Task: estimate the r2SCAN-D4//ωB97X-D3(BJ) result for the gas-phase reaction CoCp(CO)2 + Si(OCH3)(OSiH3)3 → Co(CH3O)(CO)2 + Si(OSiH3)3(cyclo[CHCHCHCHCH]) (second reactant: a molecular model of a methoxy group; surface modeled: silica) (remark: not checked against measurements).
Answer: ΔHTS (298 K, singlet, step 2 of 2, vs. separated reactants) 235.7 kJ/mol

Task: estimate the PBE0-D3(BJ)//ωB97X-D3(BJ) result for Cu(acac)2 + SiCl₄ → Cu(acac)Cl + SiCl₃OC(CH₃)(CHC(CH₃)(O)) (gas phase) (acac: acetylacetonate) (remark: not checked against measurements).
Answer: enthalpy of TS 1 of 2 at 298 K relative to the separated reactants, doublet surface 43.3 kJ/mol

Task: estimate the PBE0-D3(BJ)//ωB97X-D3(BJ) result for the gas-phase protolysis Ru(C2H5)Cp(CO)2 + CH3OH → Ru(CH3O)Cp(CO)2 + C2H6 (remark: the same calculation in ωB97M-V missed its lab check on activation energies; part of the path wasn't followed, so the barrier may be higher).
Answer: ΔHTS (298 K, singlet, step 1 of 2, vs. separated reactants) 143.0 kJ/mol

Task: estimate the ωB97M-V//ωB97X-D3(BJ) result for the gas-phase formation of RhH(CO)₂ and GeH₃Cl from RhCl(CO)₂ and GeH₄ via ligand exchange (remark: not checked against measurements).
Answer: ΔHTS (298 K, singlet, step 1 of 2, vs. separated reactants) -74.5 kJ/mol

Q: What does ωB97M-V//ωB97X-D3(BJ) give for the gas-phase reaction Si(CH3)2(N(CH3)2)2 + Si(NH2)(OSiH3)3 → Si(CH3)2(NH2)(N(CH3)2) + Si(OSiH3)3(N(CH3)2) (second reactant: a molecular model of an amino group on oxide; surface modeled: silicon oxynitride) (remark: not checked against measurements; part of the path wasn't followed, so the barrier may be higher)?
A: The ΔH‡(298 K) from separated reactants on the singlet surface is 89.3 kJ/mol.

Q: What does CCSD(T)//ωB97X-D3(BJ) give for the gas-phase formation of WH₃F₃ and AlH₂F from WH₂F₄ and AlH₃ via ligand exchange (remark: not checked against measurements; part of the path wasn't followed, so the barrier may be higher; its basis overbinds saddles with such heavy atoms, so the barrier is probably too low)?
A: The ΔH‡(298 K) from separated reactants on the singlet surface is -63.2 kJ/mol.

Q: What does PW6B95-D3(BJ)//ωB97X-D3(BJ) give for Hf(CH₃O)₄ + SiH₃N(CH₃)₂ → Hf(N(CH₃)₂)(CH₃O)₃ + SiH₃OCH₃ (ligand exchange, gas phase) (remark: not checked against measurements; the saddle lies below the separated products; part of the path wasn't followed, so the barrier may be higher)?
A: The ΔH‡(298 K) from separated reactants on the singlet surface is 20.1 kJ/mol.

Q: What does PBE0-D3(BJ)//ωB97X-D3(BJ) give for the gas-phase formation of RhHCl₂ and SiHCl₃ from RhCl₃ and SiH₂Cl₂ via ligand exchange (remark: not checked against measurements; DFT didn't confirm the whole path; a ground state's spin is unsure; part of the path wasn't followed, so the barrier may be higher)?
A: The ΔH‡ (298 K, triplet path, relative to separated reactants) is -51.6 kJ/mol.